First-principles data

Task: estimate the GGA-PBEsol result for a neutral Al vacancy (site 1 of 3) in Ti2Al5 [P-1] (28-atom cell, Al-rich).
Answer: defect formation enthalpy ΔHf 1.8 eV

Q: What does HSE give for a neutral arsenic-on-scandium antisite defect (5-fold site) in hexagonal Sc10As3Se3 [P-62m] (vs. pure elements, 32 atoms/cell) (remark: doubtful: it includes the strain energy of another functional's geometry)?
A: The defect formation enthalpy ΔHf is -0.2 eV.

Q: What does HSE give for the neutral nitrogen vacancy in tetragonal SnGe2N4 [I-42d] (vs. pure elements, 28 atoms/cell)?
A: The defect formation enthalpy ΔHf is 2.1 eV.

Task: estimate the PET-OMat-S+D3(BJ) (machine-learned potential) result for a neutral boron-on-nitrogen antisite defect in hexagonal magnesium boron nitride [P63/m] (vs. pure elements, 28 atoms/cell).
Answer: defect formation enthalpy ΔHf 5.7 eV

Q: What does HSE give for a neutral Zr vacancy in ZrPt6Cu [P4/mmm] (32-atom cell, from the pure elements) (remark: doubtful: it includes the strain energy of another functional's geometry)?
A: The defect formation enthalpy ΔHf is 6.2 eV.

Task: estimate the OFR2 result for a neutral boron interstitial defect in tetragonal CuAgHf2 [P4mm] (vs. pure elements, 32 atoms/cell) (remark: doubtful: it includes the strain energy of another functional's geometry).
Answer: defect formation enthalpy ΔHf 0.4 eV

Q: What does HSE give for a neutral arsenic-on-germanium antisite defect in triclinic Y6Ge2As3Se [P-1] (vs. pure elements, 36 atoms/cell) (remark: doubtful: it includes the strain energy of another functional's geometry)?
A: The defect formation enthalpy ΔHf is -2.2 eV.

Task: estimate the BLYP+D3(BJ) result for the neutral mercury vacancy (site 2 of 3) in orthorhombic Hg5O4Br2 [Ibam] (vs. pure elements, 44 atoms/cell) (remark: doubtful: it includes the strain energy of another functional's geometry).
Answer: defect formation enthalpy ΔHf 4.7 eV